Computed values

With r²SCAN on r²SCAN+rVV10 geometries, we obtain for a freestanding (001)-oriented HfO$_2$ thin film 6 cation layers thick, cut from the ferroelectric orthorhombic Pca2_1 phase (polar axis c, 1×2 cell, with 2 × (OH⁻ added on the positive face and H⁺ added on the negative face), doped with 2 N for O and 1 O vacancy per 52 Å² cell, dopants in the outermost cation layer at the polarization's positive face) (remark: not checked against measurements; includes a lasting rearrangement of the host; sensitive to the arrangement of H) a change in E$_{vac}$(positive polar face) − E$_{vac}$(negative polar face) due to doping of 0.16 eV.